Computed values

At the DFT-r2SCAN level, a Zn atom (bonded to 6 O; 3.18 Å from the defect) at interstitial H (charge -1; as H on metal; nearest metals Ga at 1.7 Å, Zn at 1.7 Å, Zn at 2.8 Å, Ga at 3.1 Å and Zn at 3.2 Å) in amorphous InGaZnO4 (a-InGaZnO4) (remark: such values missed their lab check; a learned potential made the glass; usually not the lowest form at this charge) shows a quadrupole coupling C_Q of ⁶⁷Zn of 15.9 MHz and a field-gradient asymmetry η of 0.62.

At the rev-vdW-DF2//r²SCAN+rVV10 level, the reaction O-H* + Ru(EtCp)2 → O-Ru(EtCp)* + EtCpH (Ru(EtCp)2 = bis(ethylcyclopentadienyl)ruthenium) at a full inhibitor layer of butyltrihydroxysilane (bound by Si(nBu)(OH)3 → SiC4H11O3* + H*; 2.8 per nm²), less one molecule per cell, on methylated amorphous SiO2 (a model of SiOCH), with 2.8 Si-CH3 and 1.4 OH per nm² (1.45 nm² cell) (remark: not checked against measurements; one patch of a glass that a learned potential made; the slab may have a lower form) shows a transition-state energy (relative to the separated reactants) of 2.08 eV, an activation barrier (from the adsorbed state) of 2.90 eV, a shift of the transition-state energy by the inhibitor (inhibited less uninhibited surface, each at its best site) of 0.88 eV, a reaction energy (from the separated reactants to the adsorbed products) of 1.21 eV and a reaction energy (from the separated reactants to the separated products) of 2.07 eV.